{"formula": "Al2Pd7Sr3", "sg": "#166", "xc": "DFT-PBEsol", "remark": "without LO-TO splitting", "highest Γ-point phonon frequency [1/cm]": 372}
{"formula": "AgCoZr4", "sg": "#124", "xc": "DFT-PBEsol", "remark": "without LO-TO splitting", "highest Γ-point phonon frequency [1/cm]": 236}
{"formula": "Pd2PtHf", "sg": "#63", "xc": "PET-MAD-S 1.6 (machine-learned potential)", "remark": "without LO-TO splitting", "highest Γ-point phonon frequency [1/cm]": 195}
{"formula": "CuAgY", "sg": "#107", "xc": "PET-OMAD-S (machine-learned potential)", "remark": "without LO-TO splitting", "highest Γ-point phonon frequency [1/cm]": 192}
{"formula": "ZrYAs", "sg": "#129", "xc": "PET-OMAD-S (machine-learned potential)", "remark": "without LO-TO splitting", "highest Γ-point phonon frequency [1/cm]": 262}
{"formula": "SnNiBa", "sg": "#198", "xc": "PET-OMat-S (machine-learned potential)", "remark": "without LO-TO splitting", "highest Γ-point phonon frequency [1/cm]": 214}
{"formula": "Cd4ZnS3Se2", "sg": "Cm", "xc": "PET-MAD-S 1.6 (machine-learned potential)", "remark": "without LO-TO splitting", "highest Γ-point phonon frequency [1/cm]": 304}
{"formula": "Ge2Bi2Se5", "sg": "P-3m1", "xc": "DFT (LDA)", "remark": "without LO-TO splitting", "highest Γ-point phonon frequency [1/cm]": 192}
{"formula": "CoHf2N2", "sg": "#139", "xc": "DFT-PBEsol", "remark": "without LO-TO splitting", "highest Γ-point phonon frequency [1/cm]": 664}
{"formula": "Al2CuTi3", "sg": "#10", "xc": "MACE-MPA-0 (machine-learned potential)", "remark": "without LO-TO splitting", "highest Γ-point phonon frequency [1/cm]": 316}
{"formula": "Cr3Rh7", "sg": "C2/m", "xc": "MACE-MPA-0 (machine-learned potential)", "remark": "not the ground state; without LO-TO splitting", "highest Γ-point phonon frequency [1/cm]": 217}
{"formula": "Ga2Ti2Mg", "sg": "#127", "xc": "PET-MAD-S 1.6 (machine-learned potential)", "remark": "without LO-TO splitting", "highest Γ-point phonon frequency [1/cm]": 295}